Simulation summary

Q: What does r2SCAN give for an O vacancy holding one H in amorphous In2O3 (charge -1, with H bonded to In at 1.87 Å, In at 2.08 Å, In at 2.38 Å, and 2.48 Å from the nearest O) (remark: a learned potential made the glass; this method's wavenumbers just missed their lab check)?
A: The highest harmonic wavenumber of H is 1400 1/cm and the Bader charge of H is -0.49 e.

Q: What does transition-state theory on ωB97M-V//PBE0-D3(BJ) give for the gas-phase reaction Ta(NEt2)5 + NH3 → Ta(NH2)(NEt2)4 + HNEt2 (remark: not checked against measurements; the barrier from the reactants' complex may be much higher)?
A: The log10 k_eff (s⁻¹) per molecule at 100 Pa co-reactant pressure and 200 °C is -2.6, the log10 k_eff (s⁻¹) per molecule at 100 Pa co-reactant pressure and 300 °C is -1.8 and the log10 k_eff (s⁻¹) per molecule at 100 Pa co-reactant pressure and 400 °C is -1.3.

Task: estimate the optB86b-vdW result for R-stacked bilayer WSe2 sliding from the AbA BcB to the AbA CaC configuration (under a normal load of 1 GPa, stacking sequence read from the bottom, uppercase = anion) (remark: not checked against measurements; sensitive to the choice of valence shells).
Answer: shear-type domain boundary energy (Frenkel-Kontorova) 1.112 eV/nm, tensile domain wall energy γDW from the Frenkel-Kontorova model 1.737 eV/nm and tensile domain wall thickness in the FK model 5.46 nm

Task: estimate the r2SCAN result for O at the Σ3 (111)[1-10] symmetric tilt grain boundary in bcc Mo (one solute atom per 0.69 nm²) (remark: this method missed its lab check).
Answer: ΔE_seg for the lowest-energy segregation site, bulk Mo interstitial reference (negative = attractive) -2.67 eV

Task: estimate the r2SCAN result for an O atom (bonded to 3 In; to 3 In and 1 Ga without the defect; 3.84 Å from the defect) at an O vacancy (charge +2; the missing O was bonded to 3 In; nearest metals In at 1.9 Å, In at 2.3 Å, In at 2.4 Å, In at 3.1 Å and Ga at 3.2 Å) in amorphous In-Ga oxide (In:Ga = 1:1) (remark: not checked against measurements; a learned potential made the glass; without the cell's charged background, about 0.2 eV higher per unit of positive charge; with the core hole its sign may differ).
Answer: O 1s XPS binding energy shift (initial-state approximation) referenced to the mean of all O sites in the defect-free film -0.05 eV and defect-induced initial-state shift in the O 1s binding energy of the same atom -0.10 eV

Task: estimate the ωB97M-V//ωB97X-D3(BJ) result for the gas-phase dissociation TaCl3(OiPr) → TaCl2(OiPr) + Cl (remark: not checked against measurements; spin-contaminated).
Answer: bond dissociation energy at 0 K 4.24 eV

Task: estimate the r2SCAN+rVV10 result for O-doped wurtzite AlN with O on 6.25% of anion sites and charge-compensating vacancies on 2.08% of cation sites (Al47N45O3 supercell, cell shape and volume relaxed to zero stress) (remark: not checked against measurements).
Answer: lattice constant a 3.104 angstrom and c lattice parameter 4.962 angstrom

Q: What does HISS give for N on O's site in amorphous In-Ga-Zn oxide (In:Ga:Zn = 3:2:1) (at an O site originally bonded to Ga at 1.85 Å, Ga at 1.88 Å, In at 2.20 Å) (remark: a learned potential made the glass; not checked against measurements, and a related check on crystals missed; one site in one model)?
A: The V_O filling energy per ½N2 (charge 0 vacant, -1 occupied, εF at the CBM, negative if energy is released) is -0.47 eV and the V_O filling energy per ½N2 (charge +2 vacant, -1 occupied, εF at the CBM, negative if energy is released) is -0.52 eV.

Task: estimate the LAK on r2SCAN geometries result for a Ga atom (bonded to 4 O; to 5 O without the defect; 2.32 Å from the defect) at an O vacancy (charge +2; the missing O was bonded to 3 In and 1 Ga; nearest metals In at 2.2 Å, In at 2.3 Å, Ga at 2.3 Å, In at 2.7 Å and In at 3.4 Å) in amorphous InGaZnO4 generated with a cooling rate of 270 K/ps (remark: such values missed their lab check; a learned potential made the glass; the structure isn't a minimum in HSE06).
Answer: ⁷¹Ga quadrupolar coupling constant C_Q 23.3 MHz

Q: What does r2SCAN+rVV10 give for a surface Cu atom (bonded to 9 Cu, and to C and Al of the adsorbate; 0.2 Å above the adsorbate-free surface's top heavy atom) beside intact adsorbed AlMe3 on bare (111)-oriented copper surface (adsorption density 1.14 nm⁻²)?
A: The shortest Cu-Cu bond distance is 2.55 angstrom, the maximum Cu–Cu bond length is 2.66 angstrom, the d(Cu–C_ads) is 2.18 angstrom and the d(Cu–Al_ads) is 2.52 angstrom.

Q: What does r2SCAN+rVV10 give for a cluster of 3 Al atoms on α-cristobalite SiO2(101) with 4.9 surface F per nm² (unreacted with the surface) (remark: this method missed its lab check; rests on an intact structure that is metastable against reacting with the surface)?
A: The energy of the heaped or upright form less the flat-lying form is 0.12 eV.

Task: estimate the RPBE ΔSCF on r2SCAN+rVV10 geometries result for a C atom (in C8H21N2Si; bonded to N and 3 C; one of 2 alike) of reacted SiH2(NHtBu)2 (split into C8H21N2Si (on Si and Ti) and H (on Si)) on TiSi2(001) (Strukturbericht C54, clean surface) (adsorption density 0.64 nm⁻²) (remark: not checked against measurements; the thin slab distorts; the surface is metastable, as it has a lower form; other products may be lower; the hole is probably overscreened in this small cell).
Answer: core-level C 1s binding-energy shift (relative to C bonded to N and 3 C in gaseous SiH2(NHtBu)2, after adding the adsorbate-free surface's work function) -0.87 eV

Q: What does CCSD(T)//ωB97X-D3(BJ) give for the gas-phase dissociative ionization e⁻ + InHF → InH⁺ + F + 2 e⁻ (remark: not checked against measurements)?
A: The reaction threshold energy from thermochemistry at 0 K is 11.59 eV.

Q: What does r2SCAN give for an O atom (bonded to 2 Ga and 1 Zn at 1.85 to 1.93 Å) in amorphous mixed oxide of indium, gallium and zinc in the atomic proportions 1:1:2 (undefected host, quenched structure no. 6) (remark: such values missed their lab check; a learned potential made the glass)?
A: The electric quadrupole coupling constant C_Q of the O-17 nucleus is 5.72 MHz and the η (EFG) is 0.38.

Q: What does r2SCAN give for an O atom (bonded to 1 Ga and 2 Zn; to 1 In, 1 Ga and 2 Zn without the defect; 3.15 Å from the defect) at an O vacancy (charge +2; the missing O was bonded to 1 In, 1 Ga and 2 Zn; nearest metals Zn at 2.6 Å, Zn at 2.9 Å, Ga at 3.1 Å, In at 3.1 Å and In at 3.4 Å) in amorphous mixed oxide of indium, gallium and zinc in the atomic proportions 3:1:2 (remark: not checked against measurements; a learned potential made the glass; includes a lasting rearrangement of the glass; without the cell's charged background, about 0.2 eV higher per unit of positive charge; with the core hole its sign may differ)?
A: The O 1s XPS binding energy shift (initial-state approximation) referenced to the mean of all O sites in the defect-free film is -0.47 eV and the defect-induced initial-state shift in the O 1s binding energy of the same atom is -0.25 eV.

Q: What does r2SCAN give for an As dangling bond with one As, one Ga and one In back-bond near the Al2O3/As-terminated In0.5Ga0.5As(001) interface (0.9 Å into the In0.5Ga0.5As from interface 1, the upper As-terminated (001) face of In0.5Ga0.5As against Al2O3, Fermi level at the VBM of In0.5Ga0.5As, against H2 molecules) (remark: one site in one model; not checked against measurements)?
A: The ΔEf (q = -1) from the H-terminated site is 0.45 eV.

Q: What does r2SCAN-D4/SMD//B3LYP-D4 give for HF + Ge(OH)3(NH2) → NH3 + GeF(OH)3 (in water) (non-ionized species at 1 mol·L⁻¹ in pure water, solvent not modeled explicitly) (remark: checked against only a few measurements; the continuum hydrates HF too weakly)?
A: The free-energy change ΔG from reactants to products at 25 °C is -49.9 kJ mol⁻¹.

Q: What does B2GP-PLYP-D3(BJ)//ωB97X-D3(BJ) give for the gas-phase dissociative electron attachment e⁻ + PtH → Pt⁻ + H (remark: not checked against measurements)?
A: The reaction threshold energy from thermochemistry at 0 K is 1.40 eV.

Q: What does transition-state theory on rev-vdW-DF2//r2SCAN+rVV10 give for the reaction MoO2Cl2 → MoOCl2* + O* at a full inhibitor layer of ethanol (bound by EtOH → C2H5O* + ½ H2; 5.4 per nm²), less one molecule per cell, on Co (0001), bare (surface cell area 1.47 nm², p = 10 Pa) (remark: not checked against measurements; its electronic state is in doubt; no saddle was found; the product can fall back, so it assumes a further step that takes 1 s; the products lie above the transition state; the reference layer relaxed to a lower form; with estimated vibrations)?
A: The log10 of the net rate per site in s⁻¹ at 250 °C, ignoring competing reactions is -11.5, the log10 of the net rate per site in s⁻¹ at 400 °C, ignoring competing reactions is -9.1 and the log10 of the net rate per site in s⁻¹ at 550 °C, ignoring competing reactions is -9.5.

Q: What does r2SCAN give for Sn_Si in orthorhombic nickel monosilicide in Pnma?
A: The Bader charge on Sn is 0.60 e, the μ(Sn) is 0.0 Bohr magnetons, the relaxation volume is 9.8 Å3, the closest Sn-Ni contact is 2.44 angstrom and the closest Sn-Si contact is 2.77 angstrom.

Task: estimate the HSE06 on r2SCAN+rVV10 geometries result for polar orthorhombic (Pca21) ZrO2 with Ca on 3.12% of the cation sites, compensating vacancies on 1.56% of the O sites and uncompensated vacancies on 1.56% of the O sites (stress-free, one quasi-random Zr31CaO62 cell, uniform polarization reversal through the tetragonal structure).
Answer: computed electronic band gap (at the transition state) 2.29 eV

Task: estimate the LDA result for polar orthorhombic Hf0.5Zr0.5O2 (space group 29) with cation-site Co at 3.12% and compensating O vacancies on 1.56% of the O sublattice (stress-free, one Zr16Hf15CoO63 SQS, monodomain, 1 = long axis, 3 = polarization direction with fluorite as the nonpolar reference) (remark: not checked against measurements; the gap is narrow, which makes responses unsure).
Answer: piezo coefficient d33 -2.8 pm/V, piezo coefficient d31 -1.0 pm/V, piezo coefficient d32 -2.8 pm/V, piezo coefficient d15 -2.0 pm/V, piezo coefficient d24 8.7 pm/V and d33,f of a substrate-clamped film along the c axis -4.14 pm/V

Q: What does PW6B95-D3(BJ)//ωB97X-D3(BJ) give for the product complex of the gas-phase ligand exchange AlH(CH3)2 + SiH2Cl2 → AlH2(CH3) + SiHCl2CH3 (singlet) (remark: not checked against measurements)?
A: The ΔH(298 K) relative to separated reactants is -50.5 kJ mol⁻¹.

Task: estimate the B2GP-PLYP-D3(BJ)//ωB97X-D3(BJ) result for the formation of the C2F5⁺/Br⁻ ion pair in electron collisions with free C2F5Br molecules (parent molecule: bromopentafluoroethane) (remark: not checked against measurements).
Answer: reaction threshold energy from thermochemistry at 0 K 8.86 eV